{"compound": "GaAlSb2", "space_group": "No. 115", "system": "Al-site Mo (MoAl), an ordered alloy", "method": "DD-RSH-CAM", "luminescence band width at room temperature for capture of an electron by the defect with charge +1 [eV]": 0.23}